formula  symmetry  system  functional  calculated band gap [eV]
monoclinic Al2GaYN4  Cm  -  TASK  3.43
TaNb3C2P2  P3m1  -  r2SCAN+SOC  0.00
LuTaS4  P2/c  -  HSE03  1.58
rhombohedral TaLaSrBaO6  R3  -  HSE06  5.19
monoclinic W2TaS4  C2/m  -  HSE06  0.00
orthorhombic BiBa2KO5  Immm  -  PBEsol  1.57
trigonal HfZnN2  P3m1  +4.5% uniaxial deformation along [0001]  DD-r2SCANH  3.21
tetragonal CdPd2Pt  P4/mmm  -  PBEsol  0.00
monoclinic BSH  P2_1/m  in the unit cell of BSF  HSE06+D3  4.55
orthorhombic PbTi3  Cmcm  -  r²SCAN  0.00
CaAlF6  Fm-3m  +1.5% uniaxial strain along [111]  HSE06  0.00
tetragonal B2PAs  P-4m2  under +1.5% shear between [100] and [001]  HSE06  1.74
rhombohedral Ga5N2As3  R3m  -  HSE06  0.00
cubic SnCuAgTi  F-43m  -  PBEsol  0.00
orthorhombic Hg4SSe2Te  Cmmm  -  HSE06  0.00
SnSi3  Cm  +3% biaxial strain in the (001) plane  r²SCAN  0.37
wurtzite-derived Mg2SbN3  -  -0.8% uniaxial deformation along [001]  TASK  2.70
monoclinic GaBr2I  C2/m  at p = 2 GPa  B3LYP  4.00
MgTiIrAl  F-43m  -  GW (G₀W₀@PBE)  1.48
trigonal Au7Cu2  P-31m  -  HSE06  0.00
Ti3AlC  Pm-3m  +1.5% uniaxial strain along [110]  HSE06  0.00
Cu2HgSnS2Se2  Fmm2  -  LAK  0.19
orthorhombic Ca2SiO4  Fddd  -  PBE0+SOC  6.73
Ag2CoSnS4  I-42m  +1.6% biaxial strain in the (100) plane, other dimensions held  HISS  2.13